Simulation summary

r2SCAN+SOC predicts that orthorhombic Sn$_{4}$CaTe$_{5}$ (space group Immm) (remark: The undoped crystal's own electrons and holes change the coefficient by 10 μV/K or more up to 10¹⁸ per cm³ at 600 K and up to 10¹⁹ at 900 K, and the second set's often at heavier doping and lower temperature too. Those values hang on the gap, and on giving electrons and holes the same relaxation time. r2SCAN usually makes a gap too narrow. HSE06 gives these bands a gap of 0.40 eV) has a S$_{undoped}$(300 K) with DOS scattering of 278 μV/K, a S$_{undoped}$(600 K) with DOS scattering of 195 μV/K and a S$_{undoped}$(900 K) with DOS scattering of 136 μV/K.

r²SCAN gives orthorhombic BeGeAsP (space group I2$_{1}$2$_{1}$2$_{1}$) a slope of the VB edge energy vs. temperature at T = 300 K in a fixed cell of 0.11 meV/K, a VBM ZPR (fixed lattice) of 30 meV and a VBM renormalization at 300 K without thermal expansion of 50 meV.

r2SCAN+U predicts that monoclinic VHf$_{2}$Ba$_{3}$O$_{9}$ (space group C2/m) (T = 600 K) has an a-axis lattice thermal conductivity of a single 100 nm grain of 2.6 W/(m·K), a b-axis lattice thermal conductivity of a single 100 nm grain of 2.5 W/(m·K) and a lattice thermal conductivity κ$_{L}$ of an individual 100 nm crystallite along the c axis of 2.5 W/(m·K).

r2SCAN+rVV10 and r2SCAN gives monoclinic SnLi$_{2}$Se$_{3}$ (space group Cc) (remark: signs depend on the cell's orientation) an e11 coefficient of -0.06 C/m², an e12 coefficient of 0.05 C/m², an e13 coefficient of 0.04 C/m², an e15 coefficient of -0.11 C/m², an e24 coefficient of -0.12 C/m² and an e26 coefficient of 0.00 C/m².

r2SCAN+SOC gives n-type conduction in monoclinic hafnium molybdate (space group C2/c) a thermopower S with 1e+18 carriers/cm³ at 900 K of -758 μV/K, a thermopower S with 1e+19 carriers/cm³ at 900 K of -560 μV/K, a thermopower S with 1e+20 carriers/cm³ at 900 K of -363 μV/K and a thermopower S with 1e+21 carriers/cm³ at 900 K of -177 μV/K.

r²SCAN predicts that trigonal SrB$_{12}$H$_{12}$ (strontium dodecahydro-closo-dodecaborate) (space group P31c) has a largest component of the Pockels tensor of 3.27 pm/V, a maximum n³r of 16.7 pm/V and a max. EO figure of merit n³r/ε$_{r}$ (ε$_{r}$ parallel to the field) of 3.77 pm/V.

HSE06+SOC predicts that tetragonal Ba$_{4}$RbSb$_{3}$O (space group I4/mcm) has an electrical conductivity per relaxation time σ/τ of the undoped material at 900 K of 0.0018 ×10¹⁸ per Ω m s.

r²SCAN gives rhombohedral NbBa$_{3}$NaO$_{6}$ (space group R$\bar{3}$c) (T = 600 K) a force from third-order IFCs as % of that from second-order IFCs at classical thermal displacements of 25, a 100 × τ$_{4ph}$⁻¹/τ$_{total}$⁻¹ for heat-carrying modes of 12 and a coherences' conductivity κ$_{C}$ as a percentage of total lattice thermal conductivity of 26.